First-principles data

r2SCAN+rVV10 gives an isolated W adatom on Mo(110) whose top layer contains Ru at a fraction of 1/4 (remark: the added element's arrangement is assumed) a distance to the nearest Mo atom (at the easiest hop's saddle) of 2.31 Å, a height above the clean surface's outermost atom (at the easiest hop's saddle) of 1.77 Å, a Bader charge (at the easiest hop's saddle) of -0.10 e and a magnitude of its Hirshfeld spin moment (at the easiest hop's saddle) of 0.00 μB. optB86b-vdW on r2SCAN geometries predicts that Sn replacing Pd in Pd2Si (P-62m) (most favorable crystallographically distinct site, rich conditions limited only by the pure elements or spontaneous vacancies, no other intermetallics or compounds included) (remark: not checked against measurements) has a solution energy (Pd-rich, Sn from bulk Sn) of 1.49 eV and a solution energy (Si-rich, Sn from bulk Sn) of 0.48 eV. rev-vdW-DF2 with HSE06 band edges gives Ba on Ge's site in rutile GeO2 (P42/mnm) (with the pure elements as reservoirs) (remark: not checked against measurements) a formation energy with Fermi level in mid gap of 7.42 eV and a most stable charge with Fermi level in mid gap of -1 e. DFT (r2SCAN) gives an O atom (bonded to 2 Ga and 1 Zn; 3.36 Å from the defect) at interstitial H (charge -1; as a hydroxyl; nearest metals Ga at 2.4 Å, Ga at 2.6 Å, Zn at 2.7 Å, Ga at 2.8 Å and Ga at 2.8 Å) in a-Ga-Zn-O (cation ratio Ga:Zn = 1:1) (remark: such values missed their lab check; a learned potential made the glass; metals trap two of the electrons) a quadrupole coupling C_Q of ¹⁷O of 4.98 MHz and a field-gradient asymmetry η of 0.40. hybrid DFT (HSE06) gives Ag replacing Si in α-quartz SiO2 (μ_tot(q = -2) = 1 μB, μ_tot(q = -3) = 0 μB, q = -2 in a metastable atomic configuration) (remark: an unsure charge correction) a mass-weighted displacement ΔQ between the charge states (-2/-3) of 11.21 amu^½ Å and a largest displacement of an atom between the charge states (-2/-3) of 0.92 Å. optB88-vdW//rev-vdW-DF2 predicts that the bond-breaking step that turns adsorbed CH2CHCH2 into adsorbed CH2CHCH plus hydrogen adatom on Co/Si-terminated CoSi2(110) (remark: the same calculation in rev-vdW-DF2 missed its lab check) has an activation barrier from the adsorbed reactant of 0.70 eV. rev-vdW-DF2 gives a bilayer of MoSiGeN4 (N-Ge-N-Mo-N-Si-N from the bottom) on WSi2N4 in AbBcBbA AcCbCcA stacking (atomic planes listed from the bottom, A/B/C for anions, layers strained to share one in-plane unit cell) (remark: not checked against measurements) an energy relative to AbBcBbA BaAcAaB stacking of 72.18 meV per unit cell, an interlayer spacing between the facing atomic planes of 3.423 Å and an electrostatic potential step (vacuum above minus below) of 555.2 mV. RPBE//r2SCAN+rVV10 predicts that the reaction Mn(C2H5)* + Cl* + C2H6(g) → Mn(C2H5)2* + HCl(g) at a top Mn atom (originally bonded to 5 Cl) on MnCl2(10-14) (in-plane supercell area: 1.58 nm2) (remark: not checked against measurements; a state may be metastable) has a reaction energy of the ligand's uptake of 2.74 eV. rev-vdW-DF2 gives the band of the Si-H stretch of SiH bonded to three Si (2 modes per cell) beside the reacting site before the step SiH3Cl(g) → SiH3* + Cl* (at two bonded surface atoms (bare Si and bare Si)) on otherwise H-covered Si(110) (1.3 nm² cell) (remark: not checked against measurements) an infrared intensity (per cell, field normal to the surface) of 17 km/mol. RPBE ΔSCF on r2SCAN+rVV10 geometries gives a C atom (in C5H5Mg; bonded to H, 2 C and Mg; one of 5 alike) of reacted MgCp2 (split into C5H5Mg (on Pd) and C5H5 (on Pd)) on clean Pd(111) (0.95 nm⁻² coverage) (remark: not checked against measurements; other products may be lower; a charge-transfer final state, so the main line may lie higher) a core-level C 1s binding-energy shift (relative to C bonded to H, 2 C and Mg in gaseous MgCp2, after adding the adsorbate-free surface's work function) of -0.75 eV. CCSD(T)//ωB97X-D3(BJ) predicts that the gas-phase ligand exchange Si(CH3)3(N(CH3)2) + SiCl(CH3)3 → SiCl(CH3)2(N(CH3)2) + Si(CH3)4 (remark: not checked against measurements) has a reaction enthalpy at 298 K of -9.0 kJ/mol. vdW-DF2 gives PH3 on the bare nickel (100) surface (non-dissociative adsorption, θ = 1.04 nm⁻²) (remark: the same calculation in r2SCAN+rVV10 missed its lab check; at best metastable, as a reacted form is lower in r2SCAN+rVV10) an adsorption energy (negative if bound) of -1.01 eV. rev-vdW-DF2 gives the reaction Al(C2H5)3* → Al(C2H5)2* + C2H5* on Al-terminated Al3Ti(110) precovered with 2.9 N(CH3)2 per nm² (1.4 nm² cell) a Al-C distance in the transition state (breaking bond) of 2.22 Å, a magnitude of the transition state's imaginary frequency (rigid slab) of 52 cm-1, a net Bader charge on the adsorbate in the transition state of -0.62 e and a zero-point correction to the forward barrier of 0.01 eV. r2SCAN with half a core hole predicts that an O atom (neighbours Zn at 1.98 Å (which has 4 O), Zn at 1.98 Å (5 O), Zn at 2.10 Å (4 O), In at 2.22 Å (5 O)) in a-In-Zn-O (cation ratio In:Zn = 1:5) (quenched, defect-free, sample ID 1, 1 eV broadening applied, energy calibrant: measured ZnO peak) (remark: such values missed their lab check; a learned potential made the glass) has an onset of the O K-edge absorption (where the cross-section reaches 0.25 Mb) of 531.57 eV, a centroid of the O K-edge absorption (over 528 to 548 eV) of 538.62 eV, a peak energy of the O K-edge absorption (1st of 3 peaks) of 534.8 eV, a peak energy of the O K-edge absorption (2nd of 3 peaks) of 540.2 eV and a peak energy of the O K-edge absorption (3rd of 3 peaks) of 543.0 eV. r2SCAN+rVV10 predicts that Zn-Si co-doped h-BN-like GaN (16.7% Zn, 16.7% Si of cation sites), constrained to be planar (epitaxially strained to the (0001) plane of the wurtzite phase at -2% biaxial strain, single Ga32Zn8Si8N48 SQS) (remark: not checked against measurements) has an energy relative to the wurtzite film of 642.9 meV per formula unit. PBEsol on HSE06 geometries predicts that Ni on Si's site in zinc-blende SiGe (F-43m) (an ordered alloy, charge -2, spin 1, about C3v symmetry, nucleus: Ge with 4 Si at 2.40 to 2.41 Å, 6.05 Å from the atom with the most spin, mean of 6 alike) (remark: not a gapped ground state in this method) has a net spin on the atom (in its Voronoi cell) of 0.025 electrons. RPBE//r2SCAN+rVV10 gives the reaction FeCl2* + pyridine(g) → FeCl2(py)* (py = pyridine) at the added Fe atom (originally bonded to 4 Fe) on Fe(110) with an adatom (in-plane supercell area: 1.44 nm2) (remark: not checked against measurements; a state may be metastable) a reaction energy of the ligand's uptake of -1.02 eV. DFT-PBEsol gives the band of the bend of OH bonded to Ga and W (the higher in wavenumber of 2 such; one mode per cell) at the reacting site before the step O-WF5* + H2O → O-WF4(OH)* + HF (earlier: WF6 binds at O-H and loses F as HF) on amorphous InGaZnO4 with 6.9 OH/nm² (slab model with a cell area of 1.2 nm²) (remark: such values missed their lab check in r2SCAN+rVV10; one small patch, and a learned potential made the glass) a harmonic wavenumber of 894 cm-1. RPBE on r2SCAN geometries gives Ge substituting for Ta in amorphous Ta4N (mean of the per-site values) (remark: not checked against measurements; a learned potential made the glass; some hops don't start from their lowest state; some hops differ from the host atom's; sites were chosen for an easy hop of the host's atom) a binding energy to a neighbouring Ta vacancy (positive if they attract) of 0.08 eV. DFT (r2SCAN) gives an O atom (bonded to 2 In and 1 Zn; to 3 In and 1 Zn without the defect; 3.34 Å from the defect) at interstitial H (charge +1; as a hydroxyl; nearest metals In at 2.5 Å, Ga at 2.5 Å, Zn at 2.9 Å, In at 2.9 Å and In at 3.1 Å) in amorphous 5:1:3 indium-gallium-zinc oxide (remark: not checked against measurements; a learned potential made the glass; includes a lasting rearrangement of the glass; without the cell's charged background, about 0.2 eV higher per unit of positive charge; with the core hole its sign may differ) an initial-state O 1s binding-energy shift (relative to its element's mean in the defect-free film) of -0.27 eV and an initial-state O 1s binding-energy shift (relative to the same atom without the defect) of -0.39 eV. HSE06 on r2SCAN geometries gives an H atom (neighbours Ga at 1.53 Å (which has 3 O); nearest O at 2.72 and 2.82 Å) at an O vacancy holding one H (charge -1; as H on metal; the missing O was bonded to 3 Ga; nearest metals Ga at 1.7 Å, Ga at 1.7 Å, Ga at 1.7 Å, Ga at 3.5 Å and Ga at 3.7 Å) in amorphous In-Ga-Zn oxide (In:Ga:Zn = 1:4:1) (remark: such values missed their lab check, which had only other elements; a learned potential made the glass; metals trap two of the electrons, and in HSE06 such forms are almost never as stable as charge +1) a quadrupole coupling C_Q of ²H of 0.084 MHz and a field-gradient asymmetry η of 0.02. PBE0-D3(BJ)/SMD//B3LYP-D4 with no outer waters predicts that the aqueous conversion of [Cu(H2P2O7)(H2O)2]⁻ (distorted T-shaped, singlet, ligand bound by 1 phosphoryl O, protonated at phosphoryl O ×2) to [Cu(H2P2O7)(H2O)]⁻ (T-shaped, singlet, ligand bound by 2 phosphoryl O, protonated at phosphoryl O ×2) (balanced by liquid water; ligand, in any protonation state: pyrophosphate) (remark: not checked against measurements) has a standard Gibbs energy change at 25 °C of -5.8 kJ/mol. rev-vdW-DF2 on r2SCAN+rVV10 geometries predicts that one triplet O2 molecule in amorphous phase of Ga2O3 (remark: not checked against measurements; a learned potential made the glass; the search can miss sites where the gas takes an electron or reacts; in some cells the gas only turns or shifts at the saddle, or the gas is partly an ion, which semilocal DFT favours, or some of the gas's spin passes to the glass, or the barrier is only a lower bound for its path, or a lower path may be missing) has a barrier to permeation (highest point of the easiest path through the glass, relative to the free gas, median over 5 cells) of 3.29 eV and a barrier to diffusion (highest point of the easiest path through the glass, relative to the lowest site, median over 5 cells) of 2.41 eV. hybrid DFT (HSE06) gives the N_O substitutional defect near the Al2O3/Al0.25Ga0.75N(0001) interface (interface 2 between Al0.25Ga0.75N (N face, (000-1)) and amorphous Al2O3, 1.1 Å into the Al2O3, 3 Al nearest neighbours) (remark: one site in one model) a net spin moment (charge state 0) of 1 μB, a length of the N atom's shortest bond, to Al (charge state 0) of 1.854 Å, an intrinsic atomic orbital (IAO) charge of the N atom (charge state 0) of -0.74 e and a largest Hirshfeld spin of one atom, on N (charge state 0) of 0.73 μB. RPBE ΔSCF on r2SCAN+rVV10 geometries gives a C atom (bonded to 3 H and C; one of 3 alike) of intact adsorbed dicobalt hexacarbonyl tert-butylacetylene on clean Rh(111) (1.01 nm⁻² coverage) (remark: its lab check passed, but had no case like this; partly dissociated, with a bond stretched by over 18%; at best metastable, as a reacted form is lower; a charge-transfer final state, so the main line may lie higher) a core-level C 1s binding energy (from the Fermi level, calibrated to one measured line) of 284.11 eV. BEEF-vdW on rev-vdW-DF2 geometries predicts that an ordered monolayer of the phosphonic acid C7H9O3P (R-PO(OH)2 → RPO3H* + ½ H2, R = benzyl) on clean Au(111) (molecular coverage 3.92 nm⁻², 2 per periodic cell) (remark: not checked against measurements; without the herringbone reconstruction) has a reaction energy per molecule (from the uncoated surface and the gas, negative if favourable) of -0.15 eV and a work function of the uncoated surface of 5.39 eV. hybrid DFT (HSE06) predicts that an N dangling bond (backed by two Si and one Ga) with added F near the interface of Si3N4 on the polar faces of GaN (1.1 Å into the amorphous Si3N4 from interface 1, the Ga face, (0001), of GaN against Si3N4) (remark: one site in one model; the site was built around H, so may be tight; a lower structure may be missing; the passivant doesn't stay bonded at the defect; the defect moves or rebonds away from this site; not checked against measurements) has a passivation reaction energy (negative if exothermic) exchanging atoms with F2 molecules (Fermi level at mid-gap of GaN) of -1.31 eV and a passivation reaction energy (negative if exothermic) from HF, releasing 1/2 H2 (Fermi level at mid-gap of GaN) of 1.60 eV. hybrid DFT (HSE06) predicts that Si replacing Al paired with Ti replacing Al in AlN (charge +1, spin 1/2, about C1 symmetry, nucleus: Al with 4 N at 1.87 to 1.95 Å, 3.17 Å from the atom with the most spin) (remark: the sign means little, as η is near 1) has a quadrupole coupling eQVzz/h of ²⁷Al of 4.20 MHz and a field-gradient asymmetry η of 0.95. DFT (r2SCAN) predicts that C on O's site with added H near the interface of amorphous HfO2 on amorphous InGa3Zn2O8 (6.8 Å into the amorphous InGa3Zn2O8 from interface 2) (remark: one site in one model; a metastable level in HSE06; the glass itself may hold the carrier; includes a wider rearrangement of the stack; the same calculation in HSE06 missed its lab check) has a transition level above valence band of amorphous InGa3Zn2O8 (+2/+1) of 0.64 eV and a transition level above valence band of amorphous InGa3Zn2O8 (0/-1) of 1.01 eV. rev-vdW-DF2 predicts that the band of the skeletal bend at N bonded to two C and Hf (mixed with the skeletal bend at Hf bonded to C and three N; symmetric Hf-N stretch of N bonded to two C and Hf; one mode per cell) at the reacting site after the step C-H* + Hf(NMe2)4 → C-Hf(NMe2)3* + HNMe2 on H/diamond(111) (one H on each outermost C) (slab model with a cell area of 0.9 nm²) (remark: the product may have lower forms) has a harmonic wavenumber of 315 cm-1. hybrid DFT (HSE06) gives F replacing O paired with Mg replacing Ti in rutile (TiO2) (charge 0, spin 1/2, about C1 symmetry, nucleus: Ti with 6 O at 1.85 to 2.11 Å, 2.11 Å from the atom with the most spin) (remark: this charge is never the stable one) a principal ⁴⁷Ti hyperfine value (smallest in size) of 2.73 MHz, a principal ⁴⁷Ti hyperfine value (middle in size) of 3.14 MHz, a principal ⁴⁷Ti hyperfine value (largest in size) of 3.39 MHz and a core-polarization part of the isotropic ⁴⁷Ti hyperfine coupling of -1.09 MHz. hybrid DFT (HSE06) gives an N dangling bond (backed by three Ga) with added F near the interface of Al2SiO5 on GaN(0001) (1.2 Å into the GaN from interface 2, the N face, (000-1), of GaN against Al2SiO5) (remark: one site in one model) a net spin moment (charge state +1) of 1 μB, a length of the F atom's shortest bond, to N (charge state +1) of 1.435 Å, an intrinsic atomic orbital (IAO) charge of the F atom (charge state +1) of -0.20 e and a largest Hirshfeld spin of one atom, on N (charge state +1) of 0.73 μB.